Calculated properties

## monoclinic Na3LiHf2O6 [C2/m]
r2SCAN meta-GGA results
electron density of states mass: 1.4 m_e
effective density of conduction states at 300 K: 4.3e+19 per cm³
distance to the next conduction band: 0.47 eV
hole mass: 2.9 m_e
hole density of states mass: 5.9 m_e
effective density of valence states at 300 K: 3.6e+20 per cm³

## monoclinic Ba4CaCu2Cr4F28 [C2]
r2SCAN+U results
electron density of states mass: 14 m_e
effective density of conduction states at 300 K: 1.3e+21 per cm³
distance to the next conduction band of its spin: 0.02 eV
distance to the conduction bottom of the other spin: 2.44 eV
hole density of states mass: 13 m_e
effective density of valence states at 300 K: 1.1e+21 per cm³

## NiAl2S4 [P4122]
r2SCAN meta-GGA results
electron density of states mass: 5.7 m_e
effective density of conduction states at 300 K: 3.4e+20 per cm³
distance to the next conduction band of its spin: 0.01 eV
hole mass: 1.7 m_e
hole density of states mass: 3.8 m_e
effective density of valence states at 300 K: 1.8e+20 per cm³

## monoclinic K2NiCl2F2 [C2/m]
r2SCAN+U results
electron density of states mass: 8.6 m_e
effective density of conduction states at 300 K: 6.3e+20 per cm³
distance to the next conduction band of its spin: 0.61 eV
distance to the conduction bottom of the other spin: 1.85 eV
hole mass: 5.4 m_e
hole density of states mass: 5.2 m_e

## VSbS3 [Pnma]
r2SCAN+rVV10 results
electron density of states mass: 2.4 m_e
effective density of conduction states at 300 K: 9.2e+19 per cm³
distance to the next conduction band of its spin: 0.00 eV
distance to the conduction bottom of the other spin: 0.15 eV
hole mass: 0.97 m_e
hole density of states mass: 0.55 m_e

## monoclinic CuIn5S8 [C2]
r2SCAN meta-GGA results
electron density of states mass: 0.19 m_e
effective density of conduction states at 300 K: 2.1e+18 per cm³
distance to the next conduction band: 1.00 eV
hole mass: 1.5 m_e
hole density of states mass: 3.4 m_e
effective density of valence states at 300 K: 1.5e+20 per cm³

## trigonal Bi4SnS7 [P-3m1]
r2SCAN+rVV10 results
electron density of states mass: 0.47 m_e
effective density of conduction states at 300 K: 8e+18 per cm³
distance to the next conduction band: 0.11 eV
hole mass: 1.7 m_e
hole density of states mass: 5.1 m_e
effective density of valence states at 300 K: 2.9e+20 per cm³

## tetragonal K3Hg2Cl7 [I4/mmm]
r2SCAN+rVV10 results
electron density of states mass: 0.54 m_e
effective density of conduction states at 300 K: 1e+19 per cm³
distance to the next conduction band: 1.56 eV
hole mass: 1.2 m_e
hole density of states mass: 10 m_e
effective density of valence states at 300 K: 8.1e+20 per cm³

## Ba2BiSbO6 [C2/m]
r2SCAN meta-GGA results
electron density of states mass: 0.48 m_e
effective density of conduction states at 300 K: 8.3e+18 per cm³
distance to the next conduction band: 2.26 eV
hole mass: 0.79 m_e
hole density of states mass: 2.1 m_e
effective density of valence states at 300 K: 7.7e+19 per cm³

## monoclinic BaAl2P2 [P21/m]
r2SCAN meta-GGA results
electron density of states mass: 0.65 m_e
effective density of conduction states at 300 K: 1.3e+19 per cm³
distance to the next conduction band: 0.36 eV
hole mass: 1.1 m_e
hole density of states mass: 1.8 m_e
effective density of valence states at 300 K: 6.3e+19 per cm³

## K3WCl2F6 [P-3m1]
r2SCAN+U results
electron density of states mass: 39 m_e
effective density of conduction states at 300 K: 6.2e+21 per cm³
distance to the next conduction band of its spin: 0.00 eV
hole density of states mass: 22 m_e
effective density of valence states at 300 K: 2.5e+21 per cm³
distance to the next valence band of its spin: 1.05 eV

## RbNaWS4 [P21/m]
r2SCAN+rVV10 results
electron density of states mass: 1.2 m_e
effective density of conduction states at 300 K: 3.2e+19 per cm³
distance to the next conduction band: 0.43 eV
hole mass: 1.6 m_e
hole density of states mass: 3.9 m_e
effective density of valence states at 300 K: 2e+20 per cm³

## tetragonal CsAt2 [I4/mmm]
r2SCAN+rVV10 results
electron density of states mass: 0.74 m_e
effective density of conduction states at 300 K: 1.6e+19 per cm³
distance to the next conduction band: 1.81 eV
hole mass: 0.84 m_e
hole density of states mass: 4.1 m_e
effective density of valence states at 300 K: 2.1e+20 per cm³

## K2ClF6 [C2/m]
r2SCAN meta-GGA results
electron density of states mass: 29 m_e
effective density of conduction states at 300 K: 3.8e+21 per cm³
distance to the next conduction band of its spin: 2.41 eV
hole mass: 21 m_e
hole density of states mass: 15 m_e
effective density of valence states at 300 K: 1.5e+21 per cm³

## trigonal PbTaSbO6 [P-31c]
r2SCAN meta-GGA results
electron density of states mass: 0.56 m_e
effective density of conduction states at 300 K: 1.1e+19 per cm³
distance to the next conduction band: 0.27 eV
hole mass: 0.72 m_e
hole density of states mass: 0.71 m_e
effective density of valence states at 300 K: 1.5e+19 per cm³

## K2AgSbS4 [Pnn2]
r2SCAN+rVV10 results
electron density of states mass: 0.49 m_e
effective density of conduction states at 300 K: 8.5e+18 per cm³
distance to the next conduction band: 0.10 eV
hole mass: 0.77 m_e
hole density of states mass: 1.2 m_e
effective density of valence states at 300 K: 3.1e+19 per cm³

## tetragonal Sr3CaSe4 [P4/mmm]
r2SCAN+rVV10 results
electron density of states mass: 0.92 m_e
effective density of conduction states at 300 K: 2.2e+19 per cm³
distance to the next conduction band: 0.00 eV
hole mass: 0.82 m_e
hole density of states mass: 1.6 m_e
effective density of valence states at 300 K: 5.1e+19 per cm³

## monoclinic Cu2CdGeTeS3 [Cm]
r2SCAN meta-GGA results
electron density of states mass: 0.12 m_e
effective density of conduction states at 300 K: 1.1e+18 per cm³
distance to the next conduction band: 1.42 eV
hole mass: 0.74 m_e
hole density of states mass: 1.4 m_e
effective density of valence states at 300 K: 4.3e+19 per cm³

## La2TaO4Cl3 [Pmmn]
r2SCAN meta-GGA results
electron density of states mass: 4.0 m_e
effective density of conduction states at 300 K: 2e+20 per cm³
distance to the next conduction band: 0.00 eV
hole mass: 5.8 m_e
hole density of states mass: 5.3 m_e
effective density of valence states at 300 K: 3e+20 per cm³

## rhombohedral Rb3CuTe2 [R-3c]
r2SCAN+rVV10 results
electron density of states mass: 0.34 m_e
effective density of conduction states at 300 K: 5e+18 per cm³
distance to the next conduction band: 0.79 eV
hole mass: 11 m_e
hole density of states mass: 15 m_e
effective density of valence states at 300 K: 1.5e+21 per cm³

## cubic Cs2NaNdBr6 [Fm-3m]
r2SCAN+rVV10 results
electron density of states mass: 3.9 m_e
effective density of conduction states at 300 K: 1.9e+20 per cm³
distance to the next conduction band: 0.00 eV
hole mass: 1.9 m_e
hole density of states mass: 7.3 m_e
effective density of valence states at 300 K: 4.9e+20 per cm³

## monoclinic C8H5F3O2 [P21/c]
r2SCAN+rVV10 results
electron density of states mass: 9.7 m_e
effective density of conduction states at 300 K: 7.6e+20 per cm³
distance to the next conduction band: 0.00 eV
hole mass: 2.7 m_e
hole density of states mass: 7.0 m_e
effective density of valence states at 300 K: 4.7e+20 per cm³

## rhombohedral TlYIn2Br6 [R3]
r2SCAN+rVV10 results
electron density of states mass: 4.0 m_e
effective density of conduction states at 300 K: 2e+20 per cm³
distance to the next conduction band: 0.39 eV
hole mass: 3.3 m_e
hole density of states mass: 3.6 m_e
effective density of valence states at 300 K: 1.7e+20 per cm³

## orthorhombic YAg2InS4 [Imma]
r2SCAN meta-GGA results
electron density of states mass: 0.31 m_e
effective density of conduction states at 300 K: 4.3e+18 per cm³
distance to the next conduction band: 0.02 eV
hole mass: 0.71 m_e
hole density of states mass: 1.4 m_e
effective density of valence states at 300 K: 4.3e+19 per cm³